Calculated properties

Crystal & Symmetry & Theory & Color coordinate L* & a* value & b* & CIELAB chroma \\
\hline
V6InSb & Pm-3 & r2SCAN & 80 & -2 & 1 & 2 \\
CaZn6Ge2 & P4/mmm & r2SCAN & 82 & 2 & -6 & 6 \\
LaYPtGa & Amm2 & r2SCAN & 76 & 1 & 13 & 13 \\
TiCuP & Pnma & r2SCAN & 72 & 2 & 1 & 2 \\
MnPd4Al3 & R-3m & r2SCAN & 77 & 1 & 14 & 14 \\
YIrCu4 & F-43m & r2SCAN & 81 & -6 & -2 & 7 \\
Sr4ZnSi3 & Pmm2 & r2SCAN & 69 & -2 & 0.00 & 2 \\
HfNb2Ru5B2 & Cmmm & r2SCAN & 80 & 1 & -1 & 1 \\
Sr2Au3Ga4Ge & P-4m2 & r2SCAN & 82 & 1 & 7 & 7 \\
ordered PdIn0.5Ga2.5 & Immm & r2SCAN & 86 & 1 & -1 & 1 \\
Ti2WPt & P4/mmm & r2SCAN & 82 & 0.00 & 6 & 6 \\
SrCu2Sb2O4Se2 & I4/mmm & r2SCAN+rVV10 & 43 & -10 & -13 & 16 \\
MgTiRhIr & F-43m & r2SCAN & 76 & 1 & 1 & 1 \\
Sc4MgRh5 & P4/mmm & r2SCAN & 76 & 3 & 18 & 18 \\
Ti2Ir3In & P4/mmm & r2SCAN & 77 & 1 & 0.00 & 1 \\
YMgZn2 & Fm-3m & r2SCAN & 72 & 3 & -15 & 15 \\
La4O3N & Cmmm & r2SCAN & 81 & -1 & 79 & 79 \\
Ti3SiN2 & P6_3/mmc & r2SCAN & 83 & 1 & 8 & 9 \\
ScAlB3 & Cmcm & r2SCAN & 70 & 4 & 2 & 4 \\
Y2Pd3AgGa4 & P-4m2 & r2SCAN & 81 & 1 & 11 & 11 \\
La8Cu2In & C2/m & r2SCAN & 85 & -2 & 4 & 4 \\
Sr2Pd4InSn & P-3m1 & r2SCAN & 76 & -3 & 12 & 12 \\
Ti3Mn2Ru & P4/mmm & r2SCAN & 76 & 0.00 & 0.00 & 1 \\
LaPdScS3 & P2_1/m & r2SCAN & 63 & -1 & -3 & 3 \\
MgNiSn3 & C2/m & r2SCAN & 84 & 2 & 3 & 4 \\
Ba2LaPd9 & R-3m & r2SCAN & 78 & -1 & 2 & 2 \\
Ni6GaGe & P4/mmm & r2SCAN & 87 & -3 & 7 & 7 \\
Ba2PdAu3Zn4 & P-4m2 & r2SCAN & 83 & -2 & 1 & 2 \\
Sc2Rh4ZnAl & P4/mmm & r2SCAN & 75 & 14 & 7 & 15 \\
CaPtIn4 & Cmcm & r2SCAN & 85 & 0.00 & 3 & 3 \\
La2Ni4BiAs3 & P-4m2 & r2SCAN & 74 & -4 & 8 & 8 \\
Y3Rh4Zn4 & Immm & r2SCAN & 84 & 0.00 & 1 & 1 \\